First-principles data

| Compound | Symmetry | System | Theory | Result |
|---|---|---|---|---|
| Ti₆RhIr₅ | C2/m | - | r²SCAN | magnetic moment per atom 0.00 μB per atom |
| YMnFe4 | F-43m | - | r²SCAN | plasma energy 3.48 eV; rms electron group velocity at EF 2.35 ×10⁵ m/s; ρ·λ 12.7 ×10⁻¹⁶ Ω m²; current spin polarization 26 % |
| Zr₂NbGa | P4/mmm | - | r²SCAN | ρλ figure of merit along the worst transport axis 16.5 ×10⁻¹⁶ Ω m² |
| Cs₄AsF | C2/c | - | r²SCAN | bandgap (r2SCAN, SOC not included) 0.18 eV |
| Ba₂Ag₂HfSe₅ | C2/m | - | r2SCAN+rVV10 | average Bader volume per Ag atom 20.8 Å3; average Bader volume per Ba atom 26.1 Å3; average Bader volume per Hf atom 13.9 Å3; average Bader volume per Se atom 31.1 Å3 |
| Ca₈IrIn₂ | C2/m | - | r²SCAN | ΔEf -0.35 eV per atom |
| filled skutterudite CeFe₄P₁₂ | Im3̄ | 57Fe Mössbauer spectrum | r²SCAN | Fe Mössbauer isomer shift with respect to α-iron -0.01 mm/s; Fe quadrupole splitting 0.32 mm/s; Fe-site Vzz 1.93 ×10²¹ V/m²; (Vxx − Vyy)/Vzz at the Fe site 0.00 |
| KLaSe₄ | P4/nbm | - | r2SCAN+rVV10 | K-site Vzz -0.59 ×10²¹ V/m²; (Vxx − Vyy)/Vzz at the K site 0.00; unsigned quadrupole coupling constant (QCC) of K 0.868 MHz; K NQR frequency ν_NQR (highest line) 0.434 MHz; La-site Vzz 1.42 ×10²¹ V/m²; (Vxx − Vyy)/Vzz at the La site 0.00 |
| ZrCo3B2 | R-3m | - | r²SCAN | reflectivity for light of wavelength 450 nm 51 %; reflectivity for light of wavelength 550 nm 56 %; reflectivity for light of wavelength 633 nm 60 %; reflectivity for light of wavelength 650 nm 60 % |
| C₄H₂CdN₂O₂ | C2/c | - | r2SCAN+rVV10 | stiffness coefficient c44 18.3 GPa; stiffness coefficient c55 27.3 GPa; stiffness coefficient c66 5.5 GPa; stiffness coefficient c15 -6.0 GPa; stiffness coefficient c25 -20.8 GPa; stiffness coefficient c35 -24.3 GPa |
| RhHf3S6 | R-3 | - | r²SCAN | Rh-site Vzz 1.88 ×10²¹ V/m²; (Vxx − Vyy)/Vzz at the Rh site 0.00; S-site Vzz 4.99 ×10²¹ V/m²; (Vxx − Vyy)/Vzz at the S site 0.36; unsigned quadrupole coupling constant (QCC) of S 8.37 MHz; S NQR frequency ν_NQR (highest line) 4.27 MHz |
| Pt₄Cu₂Ga | P1 | - | r²SCAN | DOS at the Fermi level (SOC included) 0.40 per eV per atom |